an As dangling bond (backed by one Al, one Ga and one In) with S in place of the As near the interface of Al2O3 on As-terminated In0.5Ga0.5As(001) (interface 2: In<sub>0.5</sub>Ga<sub>0.5</sub>As(001)/Al<sub>2</sub>O<sub>3</sub>, lower In<sub>0.5</sub>Ga<sub>0.5</sub>As face, As termination, 0.8 Å into In<sub>0.5</sub>Ga<sub>0.5</sub>As) was studied in HISS (remark: one site in one model; shallow levels aren't counted), where its stable charge state for E<sub>F</sub> from E<sub>V</sub> to E<sub>C</sub> in In<sub>0.5</sub>Ga<sub>0.5</sub>As equals 0.00 e.